chlorine interstitial close to the amorphous SiO₂/amorphous InGaZnO₄ interface, distance to interface 2 = 0.1 Å, in a-InGaZnO₄, CN(O) = 1 at q = +1, CN(In) = 1 and CN(Si) = 1 at q = -1 / DFT (r2SCAN) (remark: one site in one model; a metastable level in HSE06; the glass itself may hold the carrier; the same calculation in HSE06 missed its lab check) / Fermi level above the amorphous InGaZnO₄ VBM at which charge states +1 and 0 have equal formation energy: 0.93 eV / Fermi level above the amorphous InGaZnO₄ VBM at which charge states 0 and -1 have equal formation energy: 0.22 eV
V_Al defect in the interface region of a-Al₂O₃ on a-InGaZnO₄, in the amorphous Al₂O₃, 1.8 Å away from interface 1 / HISS (remark: one site in one model; the same calculation in HSE06 missed its lab check) / Fermi level above the amorphous InGaZnO₄ VBM at which charge states 0 and -1 have equal formation energy: 1.26 eV